First-principles data

Compound; Case; Functional; Remark; O 1s binding energy shift in the initial-state approximation, relative to the O mean in the pristine film [eV]; O 1s BE shift (initial state only, same atom, defective minus pristine) [eV]
amorphous-phase InGaZnO4; "O atom (bonded to 3 In and 1 Zn; 2.59 Å from the defect) at an O vacancy holding one H (charge -1; as H on metal; the missing O was bonded to 2 In and 2 Zn; nearest metals Zn at 1.6 Å, Zn at 2.2 Å, In at 2.3 Å, In at 2.6 Å and Zn at 3.1 Å)"; r²SCAN; "not checked against measurements; a learned potential made the glass; it may ionize in a larger cell; metals trap two of the electrons, and in HSE06 such forms are almost never as stable as charge +1; includes a lasting rearrangement of the glass; without the cell's charged background, about 0.2 eV higher per unit of positive charge; with the core hole its sign may differ"; 0.10; -0.17